DFT results

When Rh₃V₂(010) surface in Immm (7.1 Å slab) is calculated with DFT-PBEsol, the work function φ is 4.7 eV.